crystal; symmetry; theory; result
cryolite-type potassium hexafluoroyttrate; P21/c; r2SCAN; "electron effective mass for density of states calculations 0.58 m_0; effective density of states in the conduction band at 300 K 1.1e+19 cm^-3; ΔE to next CB 1.58 eV; effective mass of holes 24 m_0; density of states effective mass of holes 22 m_0; hole effective density of states (Nv) at 300 K 2.5e+21 cm^-3"
Rh7Ir2; P-31m; r2SCAN; density of states at the Fermi level 1.09 per eV per atom
KLiAg2Cl6; P1; r²SCAN+rVV10; "real part of the relative permittivity at 633 nm 0.14; ε2 at 633 nm 2.7"
Sillén-type BaBiO2Br; -; r²SCAN shifted to the HSE06 gap; "refractive index for 589 nm light polarised parallel to the a-axis 2.08; refractive index nb at 589 nm 2.01; refractive index nc at 589 nm 2.13"
KAuC2; P4/mmm; r2SCAN; "mh* (ab plane) 3.9 m_0; hole effective mass along c 0.31 m_0"
LaAg2F11; Ibam; r2SCAN; "electron effective mass for density of states calculations 10 m_0; effective density of states in the conduction band at 300 K 8.4e+20 cm^-3; ΔE to next CB 0.00 eV; effective mass of holes 5.5 m_0; density of states effective mass of holes 8.1 m_0; hole effective density of states (Nv) at 300 K 5.8e+20 cm^-3"
BaCu3Sb2; C2/m; r2SCAN; atomic volume 22 A^3/atom
Ta5V; Cmmm; r2SCAN; "N(EF) with SOC 1.08 per eV per atom; spin-orbit-corrected cohesive energy E_coh 7.02 eV per atom"
C8H10N4NiO6; P21/c; r²SCAN+rVV10; formation enthalpy -0.6 eV per atom
Mg14ZrAl; P-6m2; r2SCAN; magnetic moment 0.0 μ_B/atom
SrTeSe2; Pmn21; r²SCAN+rVV10 shifted to the HSE06 gap; "refractive index for 589 nm light polarised parallel to the a-axis 5.20; refractive index nb at 589 nm 2.49; refractive index nc at 589 nm 4.64"
ScHfGa6; P4/mmm; r2SCAN; density of states at the Fermi level 0.27 per eV per atom
Sr2RhPuO6; P21/c; r2SCAN; magnetic moment 0.3 μ_B/atom
Fe2RhPt8; C2/m; r2SCAN; "on-site magnetic moment m_Fe 3.47 μB; on-site magnetic moment m_Rh 0.74 μB"
Fr3KF4; Cmmm; HSE06; "computed minimum direct band gap 6.29 eV; bandgap calculated with spin–orbit coupling (SOC) 5.85 eV; computed SOC-corrected minimum direct gap 5.98 eV"
Y2ScSb2; P4/mbm; r²SCAN+rVV10; "magnitude of the Sc spin magnetic moment with spin-orbit coupling 0.24 μB; spin contribution to the total magnetic moment with SOC 0.88 μB per formula unit"
Hf2ZrTiN; P4/mmm; r2SCAN; "imaginary dielectric function ε2 (interband only) at 3 eV 16; imaginary dielectric function ε2 (interband only) at 5 eV 9.2"
CsRbCoCl4; P21/m; r²SCAN+U+rVV10 shifted to the HSE06 gap; "zero-frequency electronic refractive index 1.65; clamped-ion dielectric permittivity ε(∞) 2.72; 589 nm refractive index 1.67; birefringence Δn at long wavelengths 0.008; birefringence at a wavelength of 589 nm 0.009; Abbe number 43"
LaAu2AlGe; P4/nmm; HSE06; computed energy band gap 0.0 eV
ScRhPtAu; Pmmm; r2SCAN; "mean Bader effective charge QB of Sc 1.68 e; mean Bader effective charge QB of Rh -0.37 e; mean Bader effective charge QB of Pt -0.75 e; mean Bader effective charge QB of Au -0.56 e"
BaNi2Si2; Cmcm; r2SCAN; "Drude plasma energy ħΩ_p 3.22 eV; vF,rms 5.02 ×10⁵ m/s; λ × ρ0 24.7 ×10⁻¹⁶ Ω m²; minimum unscreened plasma frequency 2.88 eV; Drude plasma energy (maximum over directions) 3.40 eV; ρλ product along the best axis 23.1 ×10⁻¹⁶ Ω m²"
TaFe4In; F-43m; r2SCAN; "saturation magnetic polarisation Js 1.13 T; electron spin polarisation at εF 13 %"
CeY2In3Te6; C2/m; r²SCAN+rVV10; "E_VBM − E_VBM(opposite spin) 0.20 eV; opposite-spin CBM relative to the overall CBM 0.09 eV"
SrNiPdO4; Imma; r²SCAN+U; "main component Vzz of the EFG tensor at Sr -9.27 ×10²¹ V/m²; (Vxx − Vyy)/Vzz at the Sr site 0.27; magnitude of e²qQ/h at the Sr site 68.3 MHz; Sr NQR frequency ν_NQR (highest line) 11.3 MHz; main component Vzz of the EFG tensor at Ni 7.57 ×10²¹ V/m²; (Vxx − Vyy)/Vzz at the Ni site 0.05"